Simulation summary

- CoPt2Mo in Cmcm: r2SCAN meta-GGA net magnetization 0.45 μB/atom